Calculated properties

PBEsol run on W (Im-3m), randomly placed As atoms on W sites, 3.0 for every 100 atomic sites of the perfect crystal finished: typical nearest-neighbour As–As separation = 5.32 angstrom, typical distance d(As–W) to the closest W atom = 2.72 angstrom, typical nearest-neighbour W–W separation = 2.71 angstrom